Computed values

HSE run on O-vacancy defect near the SiO2–4H-SiC(1-100) interface, at a depth of 3.2 Å in amorphous SiO2 from interface 2, 2-fold coordinated by Si (remark: one site in one model; shallow levels aren't counted) finished: stable charge with the Fermi level at the VBM of 4H-SiC = 2 e, stable charge with the Fermi level at the CBM of 4H-SiC = 0.00 e